DFT results

According to r²SCAN, Pd2Pt5Ga in Pbam has a free-carrier plasma frequency of 3.57 eV, an rms Fermi velocity ⟨v_F²⟩^(1/2) of 2.65 ×10⁵ m/s, a ρ0λ product of 12.5 ×10⁻¹⁶ Ω m², a lowest plasma frequency ωp of 2.87 eV, a ħω_p (max) of 4.10 eV and a product of resistivity and electron mean free path along the most favourable axis of 10.5 ×10⁻¹⁶ Ω m². According to r²SCAN, Fe3NiPd12 in P4/mmm has a free-carrier plasma frequency of 5.31 eV, an rms Fermi velocity ⟨v_F²⟩^(1/2) of 4.86 ×10⁵ m/s, a ρ0λ product of 12.0 ×10⁻¹⁶ Ω m², a lowest plasma frequency ωp of 5.25 eV, a ħω_p (max) of 5.34 eV and a product of resistivity and electron mean free path along the most favourable axis of 11.1 ×10⁻¹⁶ Ω m². According to r²SCAN, Y6Pd2Ga in Immm has a free-carrier plasma frequency of 1.59 eV, an rms Fermi velocity ⟨v_F²⟩^(1/2) of 1.99 ×10⁵ m/s, a ρ0λ product of 42.1 ×10⁻¹⁶ Ω m², a lowest plasma frequency ωp of 1.40 eV, a ħω_p (max) of 1.81 eV and a product of resistivity and electron mean free path along the most favourable axis of 33.7 ×10⁻¹⁶ Ω m². According to r²SCAN, Ba3Au in P4/mmm has a free-carrier plasma frequency of 2.75 eV, an rms Fermi velocity ⟨v_F²⟩^(1/2) of 4.37 ×10⁵ m/s, a ρ0λ product of 29.5 ×10⁻¹⁶ Ω m², a lowest plasma frequency ωp of 2.44 eV, a ħω_p (max) of 2.88 eV and a product of resistivity and electron mean free path along the most favourable axis of 26.4 ×10⁻¹⁶ Ω m². According to r²SCAN, Ba2Sr in P-3m1 has a free-carrier plasma frequency of 1.61 eV, an rms Fermi velocity ⟨v_F²⟩^(1/2) of 2.69 ×10⁵ m/s and a ρ0λ product of 54.1 ×10⁻¹⁶ Ω m². According to r²SCAN, AgZn2Al6 in C2/c has a free-carrier plasma frequency of 6.95 eV, an rms Fermi velocity ⟨v_F²⟩^(1/2) of 9.58 ×10⁵ m/s, a ρ0λ product of 10.4 ×10⁻¹⁶ Ω m², a lowest plasma frequency ωp of 6.34 eV, a ħω_p (max) of 7.55 eV and a product of resistivity and electron mean free path along the most favourable axis of 9.24 ×10⁻¹⁶ Ω m². At the r²SCAN level, Zr6VIr5 in Cmmm shows a free-carrier plasma frequency of 3.68 eV, an rms Fermi velocity ⟨v_F²⟩^(1/2) of 4.02 ×10⁵ m/s, a ρ0λ product of 15.6 ×10⁻¹⁶ Ω m², a lowest plasma frequency ωp of 3.32 eV, a ħω_p (max) of 4.18 eV and a product of resistivity and electron mean free path along the most favourable axis of 12.5 ×10⁻¹⁶ Ω m². At the r²SCAN level, ScZrCo in Cm shows a free-carrier plasma frequency of 1.88 eV, an rms Fermi velocity ⟨v_F²⟩^(1/2) of 1.81 ×10⁵ m/s, a ρ0λ product of 28.8 ×10⁻¹⁶ Ω m², a lowest plasma frequency ωp of 1.34 eV, a ħω_p (max) of 2.47 eV and a product of resistivity and electron mean free path along the most favourable axis of 17.8 ×10⁻¹⁶ Ω m². At the r²SCAN level, CoIr5Al6 in Cmmm shows a free-carrier plasma frequency of 4.09 eV, an rms Fermi velocity ⟨v_F²⟩^(1/2) of 6.92 ×10⁵ m/s, a ρ0λ product of 23.1 ×10⁻¹⁶ Ω m², a lowest plasma frequency ωp of 3.84 eV, a ħω_p (max) of 4.37 eV and a product of resistivity and electron mean free path along the most favourable axis of 19.3 ×10⁻¹⁶ Ω m². At the r²SCAN level, ScCu3 in Pm-3n shows a free-carrier plasma frequency of 2.46 eV, an rms Fermi velocity ⟨v_F²⟩^(1/2) of 8.21 ×10⁵ m/s and a ρ0λ product of 66.7 ×10⁻¹⁶ Ω m². At the r²SCAN+rVV10 level, YTeS in Immm shows a free-carrier plasma frequency of 4.36 eV, an rms Fermi velocity ⟨v_F²⟩^(1/2) of 12.1 ×10⁵ m/s, a ρ0λ product of 36.8 ×10⁻¹⁶ Ω m², a lowest plasma frequency ωp of 0.22 eV, a ħω_p (max) of 7.25 eV and a product of resistivity and electron mean free path along the most favourable axis of 15.2 ×10⁻¹⁶ Ω m². According to r²SCAN, Y2Pd2Sn in P4/mbm has a free-carrier plasma frequency of 4.18 eV, an rms Fermi velocity ⟨v_F²⟩^(1/2) of 5.46 ×10⁵ m/s, a ρ0λ product of 16.6 ×10⁻¹⁶ Ω m², a lowest plasma frequency ωp of 3.44 eV, a ħω_p (max) of 5.37 eV and a product of resistivity and electron mean free path along the most favourable axis of 11.3 ×10⁻¹⁶ Ω m². According to r²SCAN+rVV10, Cs3Cu2SnBr9 in P-3m1 has a free-carrier plasma frequency of 1.64 eV, an rms Fermi velocity ⟨v_F²⟩^(1/2) of 3.37 ×10⁵ m/s, a ρ0λ product of 70.1 ×10⁻¹⁶ Ω m², a lowest plasma frequency ωp of 1.34 eV, a ħω_p (max) of 1.77 eV and a product of resistivity and electron mean free path along the most favourable axis of 63.5 ×10⁻¹⁶ Ω m². According to r²SCAN, CsCl-type CaCd has a free-carrier plasma frequency of 6.58 eV, an rms Fermi velocity ⟨v_F²⟩^(1/2) of 8.84 ×10⁵ m/s and a ρ0λ product of 10.5 ×10⁻¹⁶ Ω m². At the r²SCAN level, Sr2AgSn6 in Amm2 shows a free-carrier plasma frequency of 4.58 eV, an rms Fermi velocity ⟨v_F²⟩^(1/2) of 8.26 ×10⁵ m/s, a ρ0λ product of 21.2 ×10⁻¹⁶ Ω m², a lowest plasma frequency ωp of 1.50 eV, a ħω_p (max) of 5.70 eV and a product of resistivity and electron mean free path along the most favourable axis of 13.7 ×10⁻¹⁶ Ω m². At the r²SCAN level, HfZrBiP in P-3m1 shows a free-carrier plasma frequency of 2.39 eV, an rms Fermi velocity ⟨v_F²⟩^(1/2) of 4.40 ×10⁵ m/s, a ρ0λ product of 43.1 ×10⁻¹⁶ Ω m², a lowest plasma frequency ωp of 2.20 eV, a ħω_p (max) of 2.48 eV and a product of resistivity and electron mean free path along the most favourable axis of 39.6 ×10⁻¹⁶ Ω m².